When a surface Zn atom (bonded to 3 O, and to C of the adsorbate; 1.7 Å below the adsorbate-free surface's top heavy atom) beside intact adsorbed Pt(MeCp)Me3 on InGaZnO4 (amorphous, bare surface) (areal coverage of 0.86 per square nanometer) is calculated with r2SCAN+rVV10 (remark: one small patch, and a learned potential made the glass), the minimum Zn–O bond length is 1.90 Å, the longest Zn–O bond is 1.99 Å and the length of the Zn-C bond to the adsorbed species is 2.25 Å.